Calculated properties

PBE+D3(BJ) gives ZrTiSe4 (P2/m) (-2.4% biaxial strain in the (100) plane) (remark: doubtful) a DOS within ~0.2 eV of E$_{F}$ of 0.250 states/eV per atom.
r2SCAN predicts that PtNi$_{4}$Cu$_{5}$ (P4/mmm, tetragonal) (remark: doubtful) has a DOS within ~0.2 eV of E$_{F}$ of 0.831 states/eV per atom and a spin polarization around the Fermi energy of -59.60 %.